Calculated properties

According to r2SCAN with half a core hole, an O atom (neighbours Ga at 1.88 Å (which has 4 O), Ga at 1.95 Å (4 O), Zn at 2.06 Å (4 O), Zn at 2.23 Å (5 O)) in reduced-density amorphous InGaZnO<sub>4</sub> (ρ = 5.53 g cm⁻³) (defect-free, quenched sample 2, 1 eV broadening, energy scale calibrated to ZnO's measured peak) (remark: not checked against measurements; a learned potential made the glass) has an O K-edge XANES peak height (absolute cross section, peak 1 of 2) of 1.90 Mb and a σ<sub>peak</sub> (O K-edge, 2nd of 2 peaks) of 1.03 Mb. At the LAK with a full core hole on r2SCAN geometries level, an O atom (neighbours Zn at 2.01 Å (which has 4 O), In at 2.17 Å (6 O), Zn at 2.34 Å (5 O), In at 2.43 Å (6 O), In at 2.48 Å (6 O)) in non-crystalline In–Ga–Zn oxide with [In]:[Ga]:[Zn] = 5:1:3 (defect-free, quenched sample 2, rearranged to a lower form, 1 eV broadening, energy scale calibrated to ZnO's measured peak) (remark: not checked against measurements; a learned potential made the glass) shows an O K-edge XANES peak height (absolute cross section, peak 1 of 3) of 0.98 Mb, a σ<sub>peak</sub> (O K-edge, 2nd of 3 peaks) of 0.94 Mb and an O K-edge XANES intensity at the top of peak 3 of 3 (as a cross section) of 0.36 Mb. At the r2SCAN with half a core hole level, an O atom (of a hydroxyl; neighbours Zn at 2.04 Å (which has 4 O), In at 2.21 Å (6 O), In at 2.25 Å (6 O); H at 1.008 Å; 1.01 Å from the defect) at interstitial H (charge +1; as a hydroxyl; nearest metals In at 2.3 Å, Zn at 2.5 Å, In at 2.6 Å, In at 2.6 Å and In at 2.9 Å) in amorphous indium-zinc oxide (1:1 In:Zn) (1 eV broadening, energy scale calibrated to ZnO's measured peak) (remark: not checked against measurements; a learned potential made the glass) shows an O K-edge XANES peak height (absolute cross section, peak 1 of 2) of 0.75 Mb and a σ<sub>peak</sub> (O K-edge, 2nd of 2 peaks) of 1.46 Mb. According to r2SCAN with half a core hole, an O atom (neighbours Zn at 1.96 Å (which has 4 O), In at 2.10 Å (5 O), Ga at 2.14 Å (5 O), In at 2.16 Å (6 O)) in non-crystalline In–Ga–Zn oxide with [In]:[Ga]:[Zn] = 1:2:1 (defect-free, quenched sample 2, 1 eV broadening, energy scale calibrated to ZnO's measured peak) (remark: not checked against measurements; a learned potential made the glass) has an O K-edge XANES peak height (absolute cross section, peak 1 of 2) of 1.04 Mb and a σ<sub>peak</sub> (O K-edge, 2nd of 2 peaks) of 1.05 Mb. At the LAK with a full core hole on r2SCAN geometries level, an O atom (neighbours Ga at 1.94 Å (which has 5 O), Zn at 2.00 Å (4 O), Zn at 2.11 Å (5 O), In at 2.11 Å (5 O)) in non-crystalline In–Ga–Zn oxide with [In]:[Ga]:[Zn] = 1:1:4 (defect-free, quenched sample 1, 1 eV broadening, energy scale calibrated to ZnO's measured peak) (remark: not checked against measurements; a learned potential made the glass) shows an O K-edge XANES peak height (absolute cross section, peak 1 of 2) of 0.95 Mb and a σ<sub>peak</sub> (O K-edge, 2nd of 2 peaks) of 0.79 Mb. According to r2SCAN with half a core hole, an O atom (neighbours In at 2.13 Å (which has 6 O), In at 2.16 Å (6 O), In at 2.16 Å (6 O), In at 2.18 Å (6 O)) in amorphous In-Ga oxide (In:Ga = 3:1) (defect-free, quenched sample 1, 1 eV broadening, energy scale calibrated to ZnO's measured peak) (remark: not checked against measurements; a learned potential made the glass) has an O K-edge XANES peak height (absolute cross section, peak 1 of 2) of 1.38 Mb and a σ<sub>peak</sub> (O K-edge, 2nd of 2 peaks) of 1.12 Mb. According to LAK with a full core hole on r2SCAN geometries, an O atom (neighbours Ga at 1.84 Å (which has 4 O), Ga at 1.96 Å (5 O), Ga at 2.04 Å (4 O); 2.48 Å from the defect) at an O vacancy (charge 0; the missing O was bonded to 3 Ga; nearest metals Ga at 1.4 Å, Ga at 1.6 Å, Ga at 2.1 Å, Ga at 3.0 Å and Ga at 3.4 Å) in Ga<sub>2</sub>O<sub>3</sub> with an amorphous structure (1 eV broadening, energy scale calibrated to ZnO's measured peak) (remark: not checked against measurements; a learned potential made the glass) has an O K-edge XANES peak height (absolute cross section, peak 1 of 3) of 1.18 Mb, a σ<sub>peak</sub> (O K-edge, 2nd of 3 peaks) of 0.85 Mb and an O K-edge XANES intensity at the top of peak 3 of 3 (as a cross section) of 0.46 Mb. According to r2SCAN with half a core hole, an O atom (of a hydroxyl; neighbours Zn at 1.99 Å (which has 5 O), In at 2.21 Å (6 O), In at 2.45 Å (6 O); H at 0.967 Å; 0.97 Å from the defect) at interstitial H (charge +1; as a hydroxyl; nearest metals Zn at 2.5 Å, Ga at 2.5 Å, In at 2.6 Å, In at 2.8 Å and In at 2.9 Å) in non-crystalline In–Ga–Zn oxide with [In]:[Ga]:[Zn] = 3:1:2 (1 eV broadening, energy scale calibrated to ZnO's measured peak) (remark: not checked against measurements; a learned potential made the glass) has an O K-edge XANES peak height (absolute cross section, peak 1 of 4) of 1.31 Mb, a σ<sub>peak</sub> (O K-edge, 2nd of 4 peaks) of 1.15 Mb, an O K-edge XANES intensity at the top of peak 3 of 4 (as a cross section) of 0.55 Mb and a σ<sub>abs</sub> at the 4th of 4 O K-edge maxima of 0.55 Mb. At the r2SCAN with half a core hole level, an O atom (neighbours Zn at 2.00 Å (which has 4 O), In at 2.17 Å (5 O), In at 2.27 Å (5 O), In at 2.28 Å (5 O); 2.82 Å from the defect) at an O vacancy (charge +2; the missing O was bonded to 1 In, 1 Ga and 2 Zn; nearest metals Zn at 1.8 Å, In at 2.3 Å, Zn at 2.5 Å, Zn at 3.0 Å and Ga at 3.1 Å) in amorphous In-Ga-Zn oxide (In:Ga:Zn = 1:1:2) (1 eV broadening, energy scale calibrated to ZnO's measured peak) (remark: not checked against measurements; a learned potential made the glass; includes a lasting rearrangement of the glass) shows an O K-edge XANES peak height (absolute cross section, peak 1 of 4) of 0.92 Mb, a σ<sub>peak</sub> (O K-edge, 2nd of 4 peaks) of 0.95 Mb, an O K-edge XANES intensity at the top of peak 3 of 4 (as a cross section) of 0.92 Mb and a σ<sub>abs</sub> at the 4th of 4 O K-edge maxima of 0.62 Mb. According to r2SCAN with a full core hole, an O atom (neighbours Ga at 1.86 Å (which has 4 O), Zn at 1.96 Å (4 O), In at 2.15 Å (6 O); 2.49 Å from the defect) at an O vacancy (charge +2; the missing O was bonded to 1 Ga and 3 Zn; nearest metals Zn at 2.1 Å, Ga at 2.3 Å, Zn at 2.5 Å, Zn at 2.6 Å and Zn at 3.1 Å) in amorphous In-Ga-Zn oxide (In:Ga:Zn = 1:3:6) (1 eV broadening, energy scale calibrated to ZnO's measured peak) (remark: not checked against measurements; a learned potential made the glass; includes a lasting rearrangement of the glass) has an O K-edge XANES peak height (absolute cross section, peak 1 of 3) of 0.83 Mb, a σ<sub>peak</sub> (O K-edge, 2nd of 3 peaks) of 0.96 Mb and an O K-edge XANES intensity at the top of peak 3 of 3 (as a cross section) of 0.43 Mb. According to r2SCAN with a full core hole, an O atom (neighbours Ga at 1.89 Å (which has 4 O), Ga at 1.91 Å (4 O), In at 2.40 Å (5 O)) in amorphous In-Ga oxide (In:Ga = 1:1) (defect-free, quenched sample 1, rearranged to a lower form, 1 eV broadening, energy scale calibrated to ZnO's measured peak) (remark: not checked against measurements; a learned potential made the glass) has an O K-edge XANES peak height (absolute cross section, peak 1 of 3) of 1.04 Mb, a σ<sub>peak</sub> (O K-edge, 2nd of 3 peaks) of 0.81 Mb and an O K-edge XANES intensity at the top of peak 3 of 3 (as a cross section) of 0.84 Mb. According to r2SCAN with a full core hole, an O atom (neighbours In at 2.03 Å (which has 6 O), In at 2.06 Å (6 O), In at 2.09 Å (6 O)) in non-crystalline In–Ga–Zn oxide with [In]:[Ga]:[Zn] = 3:1:1 (defect-free, quenched sample 2, 1 eV broadening, energy scale calibrated to ZnO's measured peak) (remark: not checked against measurements; a learned potential made the glass) has an O K-edge XANES peak height (absolute cross section, peak 1 of 2) of 0.72 Mb and a σ<sub>peak</sub> (O K-edge, 2nd of 2 peaks) of 1.08 Mb.